Calculated properties

formula  space group  method  result
Ba6Rh2As  C2/m  r2SCAN+rVV10  electric field gradient (EFG) Vzz at rhodium nuclei -7.32 ×10²¹ V/m²; η of the EFG at Rh 0.56; electric field gradient (EFG) Vzz at arsenic nuclei -1.69 ×10²¹ V/m²; η of the EFG at As 0.62; magnitude of CQ(As) 12.7 MHz; highest-frequency As NQR line 6.73 MHz
Pd2GaAl  P21  r2SCAN  electric field gradient (EFG) Vzz at gallium nuclei -5.31 ×10²¹ V/m²; η of the EFG at Ga 0.20; magnitude of CQ(Ga) 22.0 MHz; highest-frequency Ga NQR line 11.1 MHz; electric field gradient (EFG) Vzz at aluminum nuclei -1.90 ×10²¹ V/m²; η of the EFG at Al 0.15